Calculated properties

Formula	Symmetry	Case	Method	Result
YRu2Si2	I4/mmm	(100) surface plane, slab thickness = 8.3 Å	r2SCAN	γ_surf 2.41 J m-2
NaBiZrTiO6	Cm	-	PBE	crystal density 4.689 g/cm^3; mean distance to the closest neighbouring atom 1.981 Å; cell parameter a 11.09 Å; b lattice parameter 5.626 Å; lattice parameter c 5.753 Å; conventional unit cell angle β 112.8 deg